r2SCAN molecular dynamics run on structurally rearranged model of a-Si₃N₄ with F and NH species, one impact of a neutral 25 eV Ar atom, incident along the normal, aimed at a point 0.1 Å from the highest Si atom, on a line that passes 0.69 Å from F 0.6 Å above the top and 0.10 Å from Si 0.8 Å below the top, slab at 0 K, depths below the host's highest atom, negative above it (remark: one trajectory, not a mean; a learned potential made the glass) finished: total kinetic energy of the slab atoms after 290.2 fs = 5.72 eV
scalar-relativistic LDA run on Cu + Hf system (two neutral atoms in free space), zero of energy at infinitely separated atoms, lowest electronic state obtained (remark: not checked against measurements; lacks spin-orbit coupling, which matters here) finished: E_int at R = 1 Å = 139.1 eV, E_int at R = 1.1 Å = 84.14 eV, E_int at R = 1.2 Å = 50.84 eV, E_int at R = 1.3 Å = 30.56 eV, E_int at R = 1.4 Å = 18.10 eV, E_int at R = 1.5 Å = 10.36 eV
PBE0-D3(BJ)//ωB97X-D3(BJ) run on gas-phase dissociative electron attachment e⁻ + Ru(OMe)3 → Ru(OMe)2 + OCH3⁻ (remark: not checked against measurements) finished: 0 K thermochemical limit for the reaction = 1.28 eV
PBEsol ΔSCF on r2SCAN+rVV10 geometries run on bare Ru(0001), Cl atom (bonded to Si, and to Ru of the surface; one of 2 alike) of intact adsorbed Si(nPr)Cl3, coverage 0.99 per nm² (remark: not checked against measurements; at best metastable, as a reacted form is lower) finished: core-level Cl 2p3/2 binding-energy shift (relative to Cl bonded to Si in gaseous Si(nPr)Cl3, after adding the adsorbate-free surface's work function) = -0.72 eV
spin-polarized r2SCAN+rVV10 on geometries relaxed without spin run on wurtzite AlN(0001) film sandwiched between two Pd(110) electrodes under short-circuit boundary conditions, 8-cation-layer film, fcc Pd electrodes strained to the film's lattice, monodomain, sharp interfaces (remark: the same calculation in r2SCAN+rVV10 missed its lab check; includes any change in the interface's bonding) finished: ΔφBn on switching P from pointing toward the electrode to pointing away from it = 0.89 eV
r2SCAN-D4//ωB97X-D3(BJ) run on EI fragmentation GaH(NH₂)₂ + e⁻ → [NH₂]⁺ + GaH(NH₂) + 2e⁻ (gas phase) (remark: not checked against measurements) finished: 0 K thermochemical limit for the reaction = 14.73 eV
ωB97M-V/C-PCM//B3LYP-D4 run on Si–O bond cleavage in Si(OH)₂F-OSiH₃ (SiO₂ cluster model) by two HF molecules in aqueous solution, reactants plus 3 explicit H2O, preformed etchant complex conc. 1 M, associative mechanism (remark: this method missed its lab check) finished: G(reactant complex) − G(separated reactants) at 25 °C = 22.9 kJ/mol, Gibbs energy change at 25 °C on going from the separated reactants to transition state 1 (Si-F formation accompanied by 4 H transfers) = 56.5 kJ/mol, ΔG(INT1, adduct) at 25 °C relative to separated reactants = 20.2 kJ/mol, free energy at 25 °C of the second activated complex (2 hydrogen transfers) relative to the sum of the individual reactant free energies = 30.0 kJ/mol, ΔG(IM2) relative to isolated reactants (adduct, T = 25 °C) = 27.2 kJ/mol, Gibbs free energy change from the isolated reactants to the third transition state (coupled Si-O cleavage and H transfer) at 25 °C = 52.6 kJ/mol
optB88-vdW//rev-vdW-DF2 run on the reaction Al(Me-amd)(CH3)* → Al(CH3)* + Me-amd* on Ni(111), Me-amd: N,N'-dimethylacetamidinate (remark: this method puts whole depositions too far uphill) finished: ΔE of reaction with adsorbates at infinite separation = 0.26 eV
r²SCAN run on amorphous InGaZnO_x (In/Ga/Zn molar ratio 4/2/3), In atom (bonded to 4 O at 1.98 to 2.12 Å), pristine structure from quench run 2 (remark: such values missed their lab check, which had only other elements; a learned potential made the glass) finished: QCC C_Q for In-115 = -356 MHz, asymmetry parameter of the nuclear quadrupole interaction = 0.42
HSE06 on r2SCAN geometries run on amorphous InGaZnO_x (In/Ga/Zn molar ratio 1/3/2), O atom (bonded to 2 In, 1 Ga and 1 Zn; 3.51 Å from the defect) at interstitial H (charge -1; as H on metal; nearest metals In at 1.7 Å, Zn at 1.9 Å, Ga at 2.3 Å, Ga at 2.9 Å and In at 3.3 Å) (remark: such values missed their lab check; a learned potential made the glass; usually not the lowest form at this charge) finished: ¹⁷O quadrupolar coupling constant C_Q = -2.88 MHz
ωB97M-V//ωB97X-D3(BJ) run on gas-phase dissociative electron attachment e⁻ + phenol → C6H5O⁻ (SMILES Oc1[c]cccc1) + H (remark: not checked against measurements) finished: 0 K thermochemical limit for the reaction = 3.11 eV
ωB97M-V//ωB97X-D3(BJ) run on the gas-phase ion-pair formation e⁻ + GeOF2 → GeF2⁺ + O⁻ + e⁻ (remark: not checked against measurements; unsure, as CCSD(T) disagrees) finished: 0 K thermochemical limit for the reaction = 12.80 eV
r2SCAN+rVV10 run on w-AlN:(Hf,C) with Hf substituting 8.33% of cations and C substituting 8.33% of anions, zero external stress, single Al₄₄Hf₄C₄N₄₄ SQS cell, concerted ferroelectric switching via layered hexagonal geometry finished: volume per cation at the transition state = 20.50 Å^3, c/a ratio at the transition state = 1.295, calculated VBM–CBM gap (at the transition state) = 2.8 eV
scalar-relativistic ωB97M-V run on an isolated pair of neutral Na and Xe atoms, lowest electronic state found, head-on collision, by centre-of-mass energy (remark: not checked against measurements; the basis may hold a barely bound electron too tightly) finished: minimum internuclear distance at a collision energy of 3000 eV = 0.3499 Å
HSE run on SiO2 on Si(001) (model 2), added Cl atom (bonded to 1 Si at 2.10 Å; 0.7 Å into the amorphous SiO2 from the interface) at a regular Si-Si bond with added H and Cl (charge 0; 1.0 Å into the Si from the interface) in a stack (remark: one small model of the interface) finished: q_Cl (IAO, ground state) = -0.27 e
ωB97M-V//ωB97X-D3(BJ) run on the gas-phase dissociation WCl3(OH)⁻ → WCl2(OH) + Cl⁻ (remark: not checked against measurements) finished: reaction energy for dissociation at 0 K = 2.31 eV